AlBr on the (111) surface of molybdenum by rev-vdW-DF2 (remark: some starts fell apart, so it may be short-lived) → shortest bond from adsorbate Al to surface Mo 2.63 Å, shortest bond from adsorbate Br to surface Mo 2.63 Å, Al-Br bond length within the adsorbate 2.56 Å